DFT results

- AlP (F-43m), Cd on Al's site at the intrinsic stacking fault on (111), charge -1: HSE06 on r²SCAN geometries (VASP) (remark: not checked against measurements; uncertain by about 0.005 eV from the potential step across the fault) dopant segregation energy at the site closest to the fault plane, taken from the side of the polar fault with the lower dopant energy, negative values meaning segregation is favored 0.003 eV, dopant segregation energy at the most favorable site near the fault, taken from the side of the polar fault with the lower dopant energy, negative values meaning segregation is favored -0.021 eV
- α-quartz SiO2 (P3221), Cr on Si's site, charge +1, spin 1/2, about C2 symmetry, nucleus: O with 1 Cr at 1.68 Å and 1 Si at 1.69 Å, 1.68 Å from the atom with the most spin, mean of 2 alike: PBEsol on HSE06 geometries isotropic hyperfine interaction with the oxygen-17 nucleus -2.20 MHz, ¹⁷O axial hyperfine parameter b with A∥ = a + 2b -9.44 MHz, ¹⁷O CQ -3.62 MHz, net spin within the atom's Voronoi cell 0.022 electrons